DFT results

Formula  Symmetry  Functional  Remark  Maximum zone-center phonon frequency (no LO-TO splitting) [cm^-1]
BiCa₂NaO₅  Immm  MACE-MPA-0 (machine-learned potential)  without LO-TO splitting  679
CoRu₃Sc₂  R3̄m  DFT-LDA  without LO-TO splitting  325
Sc4Ir2Mg  R-3m  PET-OMAD-S (machine-learned potential)  without LO-TO splitting  308
MnNb₇  I4/mmm  HSEsol  without LO-TO splitting  258